Simulation summary

Calculations on a Zn atom (with a share of the trapped electrons; neighbours O at 1.98, 2.20 and 2.23 Å; nearest metal Ga at 2.42 Å; 1.77 Å from the defect) at an O vacancy (charge 0; the missing O was bonded to 1 Ga and 2 Zn; nearest metals Ga at 1.4 Å, Zn at 1.8 Å, Ga at 2.9 Å, Zn at 3.1 Å and Ga at 3.8 Å) in InGaZnO4 (amorphous, low density, 5.53 g/cm³) with LAK on r2SCAN geometries (remark: such values missed their lab check; a learned potential made the glass) yield a ⁶⁷Zn NQCC (C_Q) of -32.9 MHz and a quadrupolar asymmetry of 0.12.
Calculations on AlN:Sc (27.1 cat%), layered hexagonal structure with the layers fixed flat (wz (0001) in-plane lattice, ε_∥ = 0%, 1 SQS, Al35Sc13N48) with LDA (remark: not checked against measurements) yield a unit-cell edge length a of 3.211 Å and a c-axis length of 4.399 Å.